Computed values

harmonic transition-state theory on r²SCAN+rVV10//rev-vdW-DF2 predicts that the CH$_{2}$C(CH)O* + O* → CHC(CH)O* + OH* step on the (10$\bar{1}$5) surface of Ru (remark: the same calculation in rev-vdW-DF2 missed its lab check on barriers) has a log₁₀(k$_{1}$/s⁻¹), forward step, per site with θ = 1 for each adsorbed reactant, T = 200 °C of -4.6, a log₁₀(k$_{1}$/s⁻¹), forward step, per site with θ = 1 for each adsorbed reactant, T = 300 °C of -1.4, a log₁₀(k$_{1}$/s⁻¹), forward step, per site with θ = 1 for each adsorbed reactant, T = 400 °C of 0.8 and a common logarithm of the rate constant of the back reaction in s⁻¹ per site, at 300 °C and unit coverages of 2.3.
harmonic transition-state theory on optB88-vdW//rev-vdW-DF2 gives the reaction NH3* → NH2* + H* on Ir(111) precovered with 1.2 (MeCp) per nm² (1.61 nm² cell) (remark: the same calculation in rev-vdW-DF2 missed its lab check on clean surfaces' barriers) a log10 of the forward rate coefficient in s⁻¹ at 200 °C of 1.4, a log10 of the forward rate coefficient in s⁻¹ at 300 °C of 3.3, a log10 of the forward rate coefficient in s⁻¹ at 400 °C of 4.7 and a common logarithm of the rate constant of the back reaction in s⁻¹ per site, at 300 °C and unit coverages of 6.5.